crystal, case, theory, remark, NQCC C_Q for Ga-71 [MHz]
a-InGaZnO4 model prepared by cooling at 3 K/ps, "Ga atom (bonded to 5 O; 1.66 Å from the defect) at an O vacancy (charge +2; the missing O was bonded to 3 Ga; nearest metals Ga at 1.7 Å, Ga at 2.1 Å, Ga at 2.7 Å, Ga at 2.7 Å and In at 3.3 Å)", HSE06 on r2SCAN geometries, such values missed their lab check; a learned potential made the glass; includes a lasting rearrangement of the glass, -11.1